Calculated properties

Formula & Symmetry & Case & Theory & Remark & Formation energy [eV] \\
\hline
CdLiRbS2 & C2/m, no. 12 & V_S⁰ (5-fold site), pure-element reservoirs, 30-atom supercell & PET-OMAD-S (machine-learned potential) & - & 2.88 \\
LaOAt & - & neutral O vacancy in a sheet, 24-atom cell, from the pure elements & optPBE-vdW & doubtful: it includes the strain energy of another functional's geometry & 6.88 \\
V2MoCr & Fm-3m & neutral V-on-Mo antisite, 32-atom cell, from the pure elements & MS-B86bl & doubtful: it includes the strain energy of another functional's geometry & 0.18 \\
AuIrLa3 & Cmcm, no. 63 & Ir_La⁰ (4-fold site), pure-element reservoirs, 30-atom supercell & optB88-vdW & doubtful: it includes the strain energy of another functional's geometry & 2.83 \\
CoVSi & P-62m, no. 189 & v_Si⁰ (next to 3 Co and 6 V), pure-element reservoirs, 27-atom supercell & DFT-LDA & doubtful: it includes the strain energy of another functional's geometry & 4.02 \\
AlIn3PSb3 & Pmm2, no. 25 & P_i⁰, pure-element reservoirs, 32-atom supercell & MACE-MPA-0+D3(BJ) (machine-learned potential) & - & 1.32 \\
BiCaBaBr & R-3m, no. 166 & Br_Bi⁰, pure-element reservoirs, 32-atom supercell & mBEEF & doubtful: it includes the strain energy of another functional's geometry & 0.51 \\
Pb7STe6 & P-1, no. 2 & V_Pb⁰ (site 2 of 4), pure-element reservoirs, 28-atom supercell & MACE-MPA-0 (machine-learned potential) & - & 1.44 \\
In3CuRh2La3 & P31m, no. 157 & Cu_In⁰, pure-element reservoirs, 27-atom supercell & r²SCAN+rVV10 & doubtful: it includes the strain energy of another functional's geometry & 1.39 \\
GaCu3La2 & Fmmm, no. 69 & La_Cu⁰ (site 1 of 2), pure-element reservoirs, 36-atom supercell & DFT (PBEsol) & - & 0.46 \\
Ti4SiC2Sb & P-6m2, no. 187 & V_C⁰, pure-element reservoirs, 32-atom supercell & hybrid DFT (HSE06) & doubtful: it includes the strain energy of another functional's geometry & 3.11 \\
Rh9TaSc2 & P4/mmm, no. 123 & V_Ta⁰, pure-element reservoirs, 48-atom supercell & DFT (PBEsol) & - & 4.96 \\
Pt9Ti2Sc & P4/mmm, no. 123 & H_i⁰, pure-element reservoirs, 24-atom supercell & DFT (r2SCAN) & - & 0.76 \\
AlPt5 & P4/mmm, no. 123 & V_Pt⁰ (site 2 of 3), 54-atom host supercell, Al-rich regime & DFT-LDA & doubtful: it includes the strain energy of another functional's geometry & 1.26 \\
BiAg3Au4 & Pmma, no. 51 & V_Ag⁰ (site 3 of 3), pure-element reservoirs, 32-atom supercell & hybrid DFT (HSE06) & doubtful: it includes the strain energy of another functional's geometry & 0.47 \\
Fe2Pt3Al & Cmmm & neutral Al vacancy, 36-atom cell, from the pure elements & DFT (r2SCAN) & doubtful: it includes the strain energy of another functional's geometry & 1.80 \\